Simulation summary

Calculations on Rb2YScSe3S (Pm) with LDA yield an energy relative to the composition-weighted average of Rb₂YScSe₄ and Rb₂YScS₄ in their P2/m forms of 1.146 meV/atom.